Calculated properties

Pd₆Ge₂S(101̄0) surface (P6̄2m), thickness t = 17.9 Å by HSE12s -> E_vac − E_F 4.62 eV
La2Sb (P4/nmm), (100) surface, 9.2 Å film by DFT-PBEsol -> E_vac − E_F 2.92 eV
intermetallic Sr₄Mg₃Zn₂, (110)-oriented film, roughly 8 angstroms thick, using the ordered phase's crystallographic axes, outermost zinc atoms replaced by cadmium by DFT-r2SCAN -> E_vac − E_F 2.71 eV
nickel hafnium arsenide NiHfAs₂, (001)-oriented film, roughly 13 angstroms thick, using the ordered phase's crystallographic axes, outermost arsenic atoms replaced by bismuth by DFT-r2SCAN -> E_vac − E_F 4.14 eV
intermetallic Ta₅W₄Ru, (110)-oriented film, ~9 Å thick, outermost Ru replaced by Ni by vdW-DF2 -> E_vac − E_F 4.92 eV
Ta5Ru6Cu (Immm), (001) surface, 13.1 Å film by DFT-r2SCAN -> E_vac − E_F 4.86 eV
intermetallic TiGaAl(001) surface (I4₁/amd), thickness t = 6.0 Å by DFT-PBEsol -> E_vac − E_F 4.33 eV
intermetallic Pt₂PdCu₃(110) surface (P4/mmm), thickness t = 3.9 Å by DFT (LDA) -> E_vac − E_F 5.53 eV
TiCo2Al3 (P4/mmm), (110) surface, 4.0 Å film by DFT-r2SCAN -> E_vac − E_F 4.48 eV
Mo2Pd3, (001) film, about 10 Å thick ({100} on the underlying cubic axes) by vdW-DF3-opt1 -> E_vac − E_F 4.54 eV
barium palladium germanide BaPd₂Ge (P6₃/mmc), (112̄0) face, thickness t = 10.9 Å by DFT-HSE06 -> E_vac − E_F 3.14 eV
intermetallic NiCuAl(110) surface (I4mm), thickness t = 10.3 Å by DFT (LDA) -> E_vac − E_F 4.91 eV
Sc2HfP2 (P4/mbm), (101) surface, 12.7 Å film by mBEEF -> E_vac − E_F 3.76 eV
TiAu3Zn3 (R-3), (0001) surface, 12.0 Å film by DFT-HSE06 (remark: doubtful) -> E_vac − E_F 4.06 eV
intermetallic Au₃Cu₂(110) surface (I4/mmm), thickness t = 4.0 Å by DFT-r2SCAN -> E_vac − E_F 5.14 eV
YPdAs, (100) film, about 14 Å thick (on the ordered crystal's own axes), with Sc for the outermost Y by DFT-r2SCAN -> E_vac − E_F 2.46 eV
intermetallic V₅Cr₃, (110)-oriented film, ~8 Å thick, outermost Cr replaced by Ti by DFT-PBEsol -> E_vac − E_F 4.68 eV
intermetallic Ta₅Pt(100) surface (C2/m), thickness t = 4.8 Å by DFT-r2SCAN -> E_vac − E_F 3.62 eV
intermetallic Mg₄Pt₂Ga₃(110) surface (C2/m), thickness t = 8.1 Å by WC -> E_vac − E_F 3.76 eV
Y4Zn3Sn (R-3m), (10-10) surface, 4.4 Å film by WC -> E_vac − E_F 2.52 eV
NiTeS, sheet by DFT-r2SCAN (remark: doubtful) -> E_vac − E_F 4.46 eV
BaIr2In5 (Immm), (010) surface, 11.8 Å film by DFT-PBEsol -> E_vac − E_F 3.68 eV
Ag3Al5 (Cm), (010) surface, 7.3 Å film by DFT-HSE06 -> E_vac − E_F 4.11 eV
hafnium titanium silicide HfTi₂Si₂ (P4/mbm), (100) face, thickness t = 10.3 Å by DFT (LDA) -> E_vac − E_F 4.13 eV